Within HSE03, the IrNi5(10-10) surface (P-62m) (11.3 Å thin film) is found to have a density of states within about 0.2 eV of the Fermi level of 0.288 states/eV per atom, a spin polarisation near the Fermi level of -12.43 % and a largest spin moment on one atom of 1.294 μB.
A (11-20) thin film of RuAgCu2 (approx. thickness 8 Å, Pt instead of the outermost Ag) was studied in DFT-PBEsol, where its density of states within about 0.2 eV of the Fermi level equals 0.828 states/eV per atom.
Within DFT-PBEsol, the Ti3Pd7(100) surface (C2/m) (20.6 Å thin film) (remark: doubtful: the average over energy may be far from the value at the Fermi level itself, and can even change the other way) is found to have a density of states within about 0.2 eV of the Fermi level of 0.761 states/eV per atom.
Within DFT (LDA), a 2D sheet of MnCo2Se6 (C2/m) (1 monolayer) is found to have a density of states within about 0.2 eV of the Fermi level of 0.436 states/eV per atom, a spin polarisation near the Fermi level of 4.71 % and a largest spin moment on one atom of 2.876 μB.
the Hf5C4N(110) surface (C2/m) (12.3 Å thin film) was studied in WC, where its density of states within about 0.2 eV of the Fermi level equals 0.253 states/eV per atom.
Within hybrid DFT (HSE06), the PdNiIn3(11-20) surface (P-3m1) (6.7 Å thin film) (remark: doubtful) is found to have a density of states within about 0.2 eV of the Fermi level of 0.358 states/eV per atom.
The (100) surface of U2Co2Sn (P4/mbm) (7.2 Å film) was studied in PBEsol+SOC, where its density of states within about 0.2 eV of the Fermi level equals 2.006 states/eV per atom, its largest spin moment on one atom equals 1.930 μB and its largest orbital moment on one atom, in size equals 2.148 μB.
Within vdW-DF-C09, the Ir3Cu4Al3(100) surface (P2/m) (16.9 Å thin film) is found to have a density of states within about 0.2 eV of the Fermi level of 0.468 states/eV per atom.
Within MS-PBEl, a (0001) thin film of Ti3W4 (slab thickness ca. 13 Å, Miller indices {111} referred to the underlying cubic lattice) is found to have a density of states within about 0.2 eV of the Fermi level of 0.875 states/eV per atom.
Pt2Ga2Al (P-3m1) was studied in DFT (r2SCAN), where its density of states within about 0.2 eV of the Fermi level equals 0.177 states/eV per atom.
Within DFT (r2SCAN), the (010) surface of MnFeB2 (Amm2) (8.7 Å film) is found to have a density of states within about 0.2 eV of the Fermi level of 0.416 states/eV per atom, a spin polarisation near the Fermi level of -21.03 % and a largest spin moment on one atom of 3.352 μB.
Within HSE12, a (10-10) thin film of Y6MnSn2 (thickness ≈ 14 Å, indices referred to the ordered cell, Ge substituted for the outermost Sn) is found to have a density of states within about 0.2 eV of the Fermi level of 0.360 states/eV per atom, a spin polarisation near the Fermi level of -69.60 % and a largest spin moment on one atom of 4.291 μB.
Within HSE12, the MnAl2Ge(001) surface (Cmcm) (11.8 Å thin film) is found to have a density of states within about 0.2 eV of the Fermi level of 0.303 states/eV per atom, a spin polarisation near the Fermi level of -15.98 % and a largest spin moment on one atom of 3.332 μB.
Within DFT (r2SCAN), the (11-20) surface of BaCu2Al (R-3m) (12.8 Å film) (remark: doubtful) is found to have a density of states within about 0.2 eV of the Fermi level of 0.692 states/eV per atom.
The (110) surface of Pt2Pd3Cu (P4/mmm) (5.8 Å film) was studied in hybrid DFT (HSE06), where its density of states within about 0.2 eV of the Fermi level equals 0.539 states/eV per atom.
the La2AgCu(100) surface (Pmn2_1) (4.7 Å thin film) was studied in BEEF-vdW, where its density of states within about 0.2 eV of the Fermi level equals 1.400 states/eV per atom.